Calculated properties

Within ωB97M-V//ωB97X-D3(BJ), gaseous GaCl3(NCMe) (name: (acetonitrile)trichlorogallium) is found to have a Ga(4s) character of the attached electron's orbital after anion fragmentation of 36 %, a Cl(3p) character of the attached electron's orbital after anion fragmentation of 34 %, a Ga(4p) character of the attached electron's orbital after anion fragmentation of 23 %, an excess-electron MO character beyond the occupied free-atom AO shells in the dissociated anion of 6 % and a square root of the mean-square radius of the fragmented anion's excess-electron orbital of 2.0 Å.